Calculated properties

Within harmonic transition-state theory on optB88-vdW//rev-vdW-DF2, the reaction Ta(N(CH3)2)2* + H* → Ta(N(CH3)2)* + HN(CH3)2* on N-terminated ε-TaN(10-11) (remark: the same calculation in rev-vdW-DF2 missed its lab check on barriers; the saddle is only one stage's, and another may be higher; DFT didn't follow the whole path) is found to have a log10 of the forward rate constant in s⁻¹ at 200 °C, per site at unit coverages of -9.1, a log10 of the forward rate constant in s⁻¹ at 300 °C, per site at unit coverages of -5.2, a log10 of the forward rate constant in s⁻¹ at 400 °C, per site at unit coverages of -2.5 and a log₁₀(k_−1/s⁻¹), reverse step, per site with θ = 1 for each reacting adsorbate, T = 300 °C of 3.9.

the decomposition CH3CH* → CH3C* + H* over Ni-terminated δ-Ni2Si(100), indexed with b < a < c was studied in harmonic transition-state theory on rev-vdW-DF2 (remark: this method missed its lab check on barriers), where its log10 of the forward rate coefficient in s⁻¹ at 200 °C equals 6.5, its log10 of the forward rate coefficient in s⁻¹ at 300 °C equals 7.7, its log10 of the forward rate coefficient in s⁻¹ at 400 °C equals 8.5 and its log₁₀(k_−1/s⁻¹), reverse step, per site with θ = 1 for each reacting adsorbate, T = 300 °C equals 8.5.

Within harmonic transition-state theory on rev-vdW-DF2, the dissociation of adsorbed CH3O into adsorbed CH3 and O on Cu(111) (remark: this method missed its lab check on barriers) is found to have a log10 of the forward rate coefficient in s⁻¹ at 200 °C of -5.5, a log10 of the forward rate coefficient in s⁻¹ at 300 °C of -2.2, a log10 of the forward rate coefficient in s⁻¹ at 400 °C of 0.0 and a log₁₀(k_−1/s⁻¹), reverse step, per site with θ = 1 for each reacting adsorbate, T = 300 °C of 2.5.

the reaction C2H5* + O* → C2H4* + OH* on the Ru(10-11) surface was studied in harmonic transition-state theory on optB88-vdW//rev-vdW-DF2 (remark: the same calculation in rev-vdW-DF2 missed its lab check on barriers; a lower path, on which other bonds change too, may exist), where its log10 of the forward rate constant in s⁻¹ at 200 °C, per site at unit coverages equals 0.8, its log10 of the forward rate constant in s⁻¹ at 300 °C, per site at unit coverages equals 2.8, its log10 of the forward rate constant in s⁻¹ at 400 °C, per site at unit coverages equals 4.3 and its log₁₀(k_−1/s⁻¹), reverse step, per site with θ = 1 for each reacting adsorbate, T = 300 °C equals 4.1.

Within harmonic transition-state theory on RPBE//rev-vdW-DF2, the reaction CH3C(C)(CH3)NH2* → CH3C(C)CH3* + NH2* on Rh(111) is found to have a log10 of the forward rate coefficient in s⁻¹ at 200 °C of 5.6, a log10 of the forward rate coefficient in s⁻¹ at 300 °C of 7.2, a log10 of the forward rate coefficient in s⁻¹ at 400 °C of 8.4 and a log₁₀(k_−1/s⁻¹), reverse step, per site with θ = 1 for each reacting adsorbate, T = 300 °C of 4.5.

Within harmonic transition-state theory on RPBE//rev-vdW-DF2, the elementary step Ir(CH2CHCH2)2(CH2CCH2)* + * → Ir(CH2CHCH2)2* + CH2CCH2* on Ir(111) (remark: only an estimate, as no saddle converged; further bonds break past the saddle) is found to have a log10 of the forward rate coefficient in s⁻¹ at 200 °C of 12.6, a log10 of the forward rate coefficient in s⁻¹ at 300 °C of 12.6, a log10 of the forward rate coefficient in s⁻¹ at 400 °C of 12.6 and a log₁₀(k_−1/s⁻¹), reverse step, per site with θ = 1 for each reacting adsorbate, T = 300 °C of 8.0.

the reaction CH2NH2* → CH2* + NH2* on Si/Ti-terminated C54-TiSi2(131) (axes a < b < c) was studied in harmonic transition-state theory on rev-vdW-DF2 (remark: this method missed its lab check on barriers), where its log10 of the forward rate coefficient in s⁻¹ at 200 °C equals 5.3, its log10 of the forward rate coefficient in s⁻¹ at 300 °C equals 6.7, its log10 of the forward rate coefficient in s⁻¹ at 400 °C equals 7.7 and its log₁₀(k_−1/s⁻¹), reverse step, per site with θ = 1 for each reacting adsorbate, T = 300 °C equals -1.0.

Within harmonic transition-state theory on rev-vdW-DF2, SiI2N(CH3)2* dissociation to N(CH3)2* + SiI2* on Si-terminated MoSi2(112) (tetragonal phase) (remark: this method missed its lab check on barriers) is found to have a log10 of the forward rate coefficient in s⁻¹ at 200 °C of 10.9, a log10 of the forward rate coefficient in s⁻¹ at 300 °C of 11.3 and a log10 of the forward rate coefficient in s⁻¹ at 400 °C of 11.6.

Within harmonic transition-state theory on optB88-vdW//rev-vdW-DF2, the elementary step CH2OH* + * → CH2* + OH* on Mo(110) (remark: the same calculation in rev-vdW-DF2 missed its lab check on barriers) is found to have a log10 of the forward rate coefficient in s⁻¹ at 200 °C of 11.2, a log10 of the forward rate coefficient in s⁻¹ at 300 °C of 11.5, a log10 of the forward rate coefficient in s⁻¹ at 400 °C of 11.7 and a log₁₀(k_−1/s⁻¹), reverse step, per site with θ = 1 for each reacting adsorbate, T = 300 °C of -4.4.

the AlH3Cl* + TiCl3* ⟶ TiHCl3* + AlH2Cl* step at the Al-terminated γ-TiAl (110) slab was studied in harmonic transition-state theory on rev-vdW-DF2 (remark: this method missed its lab check on barriers; a bond is so stretched that an adsorbate may be little more than its pieces), where its log10 of the forward rate constant in s⁻¹ at 200 °C, per site at unit coverages equals 11.7, its log10 of the forward rate constant in s⁻¹ at 300 °C, per site at unit coverages equals 11.9, its log10 of the forward rate constant in s⁻¹ at 400 °C, per site at unit coverages equals 12.0 and its log₁₀(k_−1/s⁻¹), reverse step, per site with θ = 1 for each reacting adsorbate, T = 300 °C equals 10.3.

Within harmonic transition-state theory on RPBE//rev-vdW-DF2, SiH2CH2CHCH2* → CH2CHCH2* + SiH2* on Co/Si-terminated CoSi2(110) (remark: the barrier may be too low, as DFT didn't follow the whole path; a much lower path may exist) is found to have a log10 of the forward rate coefficient in s⁻¹ at 200 °C of 4.1, a log10 of the forward rate coefficient in s⁻¹ at 300 °C of 5.9, a log10 of the forward rate coefficient in s⁻¹ at 400 °C of 7.3 and a log₁₀(k_−1/s⁻¹), reverse step, per site with θ = 1 for each reacting adsorbate, T = 300 °C of 7.3.

Within harmonic transition-state theory on optB88-vdW//rev-vdW-DF2, cyclo[C(CH2CH3)(SiI3)CHCHCHCH]* → EtCp* + SiI3* on Ni/Si-terminated NiSi(111) (remark: the same calculation in rev-vdW-DF2 missed its lab check on barriers; the saddle is mainly another motion than the bond's breaking; further bonds break past the saddle) is found to have a log10 of the forward rate coefficient in s⁻¹ at 200 °C of 6.7, a log10 of the forward rate coefficient in s⁻¹ at 300 °C of 8.0, a log10 of the forward rate coefficient in s⁻¹ at 400 °C of 8.8, a log₁₀(k_−1/s⁻¹), reverse step, per site with θ = 1 for each reacting adsorbate, T = 300 °C of -8.0 and a log10 of the reactive sticking probability at 300 °C of 0.0.

Al(C2H5)F2(ads) → Al(C2H5)F(ads) + F(ads) on Al-terminated Al3Ti(110) was studied in harmonic transition-state theory on r2SCAN+rVV10//rev-vdW-DF2 (remark: the same calculation in rev-vdW-DF2 missed its lab check on barriers), where its log10 of the forward rate coefficient in s⁻¹ at 200 °C equals 6.1, its log10 of the forward rate coefficient in s⁻¹ at 300 °C equals 7.3, its log10 of the forward rate coefficient in s⁻¹ at 400 °C equals 8.2, its log₁₀(k_−1/s⁻¹), reverse step, per site with θ = 1 for each reacting adsorbate, T = 300 °C equals 11.2 and its log10 of the reactive sticking probability at 300 °C equals 0.0.

SiFCH3(ads) → SiCH3(ads) + F(ads) on Si-terminated NbSi2(10-12) was studied in harmonic transition-state theory on RPBE//rev-vdW-DF2 (remark: the surface itself rearranges), where its log10 of the forward rate coefficient in s⁻¹ at 200 °C equals 7.5, its log10 of the forward rate coefficient in s⁻¹ at 300 °C equals 8.3, its log10 of the forward rate coefficient in s⁻¹ at 400 °C equals 9.0 and its log₁₀(k_−1/s⁻¹), reverse step, per site with θ = 1 for each reacting adsorbate, T = 300 °C equals 6.1.

the elementary step CHCO* + * → CH* + CO* on Pt(111) was studied in harmonic transition-state theory on optB88-vdW//rev-vdW-DF2 (remark: the same calculation in rev-vdW-DF2 missed its lab check on barriers), where its log10 of the forward rate coefficient in s⁻¹ at 200 °C equals 5.6, its log10 of the forward rate coefficient in s⁻¹ at 300 °C equals 7.0, its log10 of the forward rate coefficient in s⁻¹ at 400 °C equals 8.0 and its log₁₀(k_−1/s⁻¹), reverse step, per site with θ = 1 for each reacting adsorbate, T = 300 °C equals -1.8.

Within harmonic transition-state theory on rev-vdW-DF2, the reaction SiH3N(CH3)2* → N(CH3)2* + SiH3* on W(110) (remark: this method missed its lab check on barriers; it probably has a faster way to split) is found to have a log10 of the forward rate coefficient in s⁻¹ at 200 °C of 9.0, a log10 of the forward rate coefficient in s⁻¹ at 300 °C of 9.9, a log10 of the forward rate coefficient in s⁻¹ at 400 °C of 10.4, a log₁₀(k_−1/s⁻¹), reverse step, per site with θ = 1 for each reacting adsorbate, T = 300 °C of 7.0 and a log10 of the reactive sticking probability at 300 °C of 0.0.

Within harmonic transition-state theory on r2SCAN+rVV10//rev-vdW-DF2, the reaction CCHCHCHC* → CCHCHCC* + H* on Al/Rh-terminated RhAl(110) (remark: the same calculation in rev-vdW-DF2 missed its lab check on barriers) is found to have a log10 of the forward rate coefficient in s⁻¹ at 200 °C of -4.6, a log10 of the forward rate coefficient in s⁻¹ at 300 °C of -1.5, a log10 of the forward rate coefficient in s⁻¹ at 400 °C of 0.7 and a log₁₀(k_−1/s⁻¹), reverse step, per site with θ = 1 for each reacting adsorbate, T = 300 °C of 1.5.

the reaction SiN(CH3)2* → N(CH3)2* + Si* on Si-terminated MnP-type RhSi(011) (axes b < a < c) was studied in harmonic transition-state theory on r2SCAN+rVV10//rev-vdW-DF2 (remark: the same calculation in rev-vdW-DF2 missed its lab check on barriers), where its log10 of the forward rate coefficient in s⁻¹ at 200 °C equals 11.7, its log10 of the forward rate coefficient in s⁻¹ at 300 °C equals 12.0, its log10 of the forward rate coefficient in s⁻¹ at 400 °C equals 12.2 and its log₁₀(k_−1/s⁻¹), reverse step, per site with θ = 1 for each reacting adsorbate, T = 300 °C equals 9.7.

the reaction cyclo[CH2CH2CH2CH2CH]* → cyclo[CH2CH2CH2CHCH]* + H* on Al-terminated RuAl(100) was studied in harmonic transition-state theory on RPBE//rev-vdW-DF2, where its log10 of the forward rate coefficient in s⁻¹ at 200 °C equals 2.3, its log10 of the forward rate coefficient in s⁻¹ at 300 °C equals 4.2, its log10 of the forward rate coefficient in s⁻¹ at 400 °C equals 5.6 and its log₁₀(k_−1/s⁻¹), reverse step, per site with θ = 1 for each reacting adsorbate, T = 300 °C equals 7.2.

the reaction cod* → cyclo[CCH2CH2CHCHCH2CH2CH]* + H* on Al-terminated θ-CuAl2(001) (cod: 1,5-cyclooctadiene) was studied in harmonic transition-state theory on optB88-vdW//rev-vdW-DF2 (remark: the same calculation in rev-vdW-DF2 missed its lab check on barriers), where its log10 of the forward rate coefficient in s⁻¹ at 200 °C equals -0.9, its log10 of the forward rate coefficient in s⁻¹ at 300 °C equals 1.4, its log10 of the forward rate coefficient in s⁻¹ at 400 °C equals 3.0, its log₁₀(k_−1/s⁻¹), reverse step, per site with θ = 1 for each reacting adsorbate, T = 300 °C equals 1.0 and its log10 of the reactive sticking probability at 300 °C equals -4.6.

CH3NC(CH3)NC* → CH3CNCH3* + CN* on Al/Ni-terminated NiAl(110) was studied in harmonic transition-state theory on rev-vdW-DF2 (remark: this method missed its lab check on barriers), where its log10 of the forward rate coefficient in s⁻¹ at 200 °C equals 5.1, its log10 of the forward rate coefficient in s⁻¹ at 300 °C equals 6.4, its log10 of the forward rate coefficient in s⁻¹ at 400 °C equals 7.3 and its log₁₀(k_−1/s⁻¹), reverse step, per site with θ = 1 for each reacting adsorbate, T = 300 °C equals 6.8.

the dissociation of adsorbed CH2CH2OH into adsorbed CH2CHOH and H on Ni(111) was studied in harmonic transition-state theory on r2SCAN+rVV10//rev-vdW-DF2 (remark: the same calculation in rev-vdW-DF2 missed its lab check on barriers), where its log10 of the forward rate coefficient in s⁻¹ at 200 °C equals 10.6, its log10 of the forward rate coefficient in s⁻¹ at 300 °C equals 11.0, its log10 of the forward rate coefficient in s⁻¹ at 400 °C equals 11.3 and its log₁₀(k_−1/s⁻¹), reverse step, per site with θ = 1 for each reacting adsorbate, T = 300 °C equals 7.2.

the reaction cyclo[CH(SiI)CHCHCHCH]* → (Cp)* + SiI* on Si-terminated NiSi2(111) was studied in harmonic transition-state theory on RPBE//rev-vdW-DF2, where its log10 of the forward rate coefficient in s⁻¹ at 200 °C equals 11.0, its log10 of the forward rate coefficient in s⁻¹ at 300 °C equals 11.6, its log10 of the forward rate coefficient in s⁻¹ at 400 °C equals 11.9 and its log₁₀(k_−1/s⁻¹), reverse step, per site with θ = 1 for each reacting adsorbate, T = 300 °C equals 10.3.

Within harmonic transition-state theory on optB88-vdW//rev-vdW-DF2, I atom transfer from adsorbed SiI3 to the Si-terminated (112) surface of tetragonal WSi2, leaving SiI2* (remark: the same calculation in rev-vdW-DF2 missed its lab check on barriers) is found to have a log10 of the forward rate coefficient in s⁻¹ at 200 °C of 9.3, a log10 of the forward rate coefficient in s⁻¹ at 300 °C of 10.0 and a log10 of the forward rate coefficient in s⁻¹ at 400 °C of 10.5.